First-principles data

1. Zr2NbC2(20-1) surface (C2/m): r2SCAN meta-GGA specific surface energy 1.97 J/m2